PW6B95-D3(BJ)//ωB97X-D3(BJ) predicts that the reactant complex of the gas-phase oxidative addition Rh(acac) + N2H4 → Rh(acac)(NH2)2 (triplet; acac: acetylacetonate) (remark: not checked against measurements; a ground state's spin is unsure) has a ΔH_298 with respect to the isolated reactants of -116.6 kJ mol⁻¹. r2SCAN-D4//ωB97X-D3(BJ) predicts that the reactant complex of the gas-phase ligand exchange AlF3 + Al(CH3)2Cl → AlClF2 + Al(CH3)2F (singlet) (remark: not checked against measurements) has a ΔH_298 with respect to the isolated reactants of -157.1 kJ mol⁻¹. r2SCAN-D4//ωB97X-D3(BJ) predicts that the reactant complex of the gas-phase ligand exchange NiCl2 + Si2H6 → NiHCl + SiH3SiH2Cl (triplet) (remark: not checked against measurements) has a ΔH_298 with respect to the isolated reactants of -40.7 kJ mol⁻¹. PBE0-D3(BJ)//ωB97X-D3(BJ) predicts that the reactant complex (RC) of the protolysis AlH(CH₃)₂(g) + N₂H₄(g) → AlH(NH₂NH)(CH₃)(g) + CH₄(g) (total electron spin 0) (remark: not checked against measurements) has a ΔH_298 with respect to the isolated reactants of -111.9 kJ mol⁻¹. r2SCAN-D4//ωB97X-D3(BJ) gives the reactant complex of the gas-phase ligand exchange Ni(EtCp)2 + AlH3 → NiH(EtCp) + AlH2(EtCp) (triplet electronic state) (remark: not checked against measurements) a ΔH_298 with respect to the isolated reactants of -61.3 kJ mol⁻¹. r2SCAN-D4//ωB97X-D3(BJ) predicts that an intermediate of the gas-phase abstraction RhCl3 + CH3 → RhCl2 + CH3Cl (doublet, with both the old and the new bonds) (remark: not checked against measurements; a ground state's spin is unsure) has a ΔH_298 with respect to the isolated reactants of -158.8 kJ mol⁻¹. r2SCAN-D4//ωB97X-D3(BJ) gives the gas-phase WO₂Cl₂ + SiH₃ abstraction product complex before separation into WO₂Cl and SiH₃Cl (spin multiplicity 2) (remark: not checked against measurements; strong spin-orbit coupling is left out) a ΔH_298 with respect to the isolated reactants of -25.8 kJ mol⁻¹. PW6B95-D3(BJ)//ωB97X-D3(BJ) predicts that the product complex (PC) for the ligand exchange Ga(CH₃)₃(g) + AlCl₃(g) → Ga(CH₃)₂Cl(g) + Al(CH₃)Cl₂(g) (total electron spin 0) (remark: not checked against measurements) has a ΔH_298 with respect to the isolated reactants of -141.1 kJ mol⁻¹. r2SCAN-D4//ωB97X-D3(BJ) gives the reactant complex of the gas-phase ligand exchange MoO2F2 + Zn(C2H5)2 → MoO2(C2H5)F + Zn(C2H5)F (singlet) (remark: not checked against measurements) a ΔH_298 with respect to the isolated reactants of -20.0 kJ mol⁻¹. r2SCAN-D4//ωB97X-D3(BJ) predicts that an intermediate of the gas-phase ligand exchange Pt(CH3)3Cp + AlH3 → PtH(CH3)2Cp + AlH2(CH3) (singlet, with both the old and the new bonds) (remark: not checked against measurements) has a ΔH_298 with respect to the isolated reactants of -46.3 kJ mol⁻¹. r2SCAN-D4//ωB97X-D3(BJ) gives the product complex (PC) for the ligand exchange SnCl₄(g) + AlI₃(g) → SnCl₃I(g) + AlClI₂(g) (total electron spin 0) (remark: not checked against measurements) a ΔH_298 with respect to the isolated reactants of -70.2 kJ mol⁻¹. ωB97M-V//ωB97X-D3(BJ) gives the product complex of the gas-phase silylation MoCl4 + Si2H6 → Mo(SiH3)Cl3 + SiH3Cl (triplet) (remark: not checked against measurements) a ΔH_298 with respect to the isolated reactants of -23.6 kJ mol⁻¹. PW6B95-D3(BJ)//ωB97X-D3(BJ) gives the reactant complex of the gas-phase ligand exchange Pt(acac)2 + Al(CH3)3 → Pt(acac)(CH3) + Al(acac)(CH3)2 (singlet; acac: acetylacetonate) (remark: not checked against measurements; a run didn't converge) a ΔH_298 with respect to the isolated reactants of -62.6 kJ mol⁻¹. PBE0-D3(BJ)//ωB97X-D3(BJ) gives the entrance-channel complex of the gas-phase IrCl(CO)₂ + H₂O → IrH(OH)Cl(CO)₂ oxidative addition (total electron spin 0) (remark: not checked against measurements) a ΔH_298 with respect to the isolated reactants of -103.4 kJ mol⁻¹. ωB97M-V//ωB97X-D3(BJ) predicts that the reactant complex of the gas-phase protolysis WO2Cl2 + N2H4 → WO2(NH2NH)Cl + HCl (singlet) (remark: not checked against measurements) has a ΔH_298 with respect to the isolated reactants of -97.0 kJ mol⁻¹. PW6B95-D3(BJ)//ωB97X-D3(BJ) (ωB97X-V for some structures) predicts that the product complex of the gas-phase oxygen transfer Ru(PhEt) + N2O → RuO(PhEt) + N2 (triplet; PhEt: ethylbenzene) (remark: not checked against measurements) has a ΔH_298 with respect to the isolated reactants of -294.2 kJ mol⁻¹.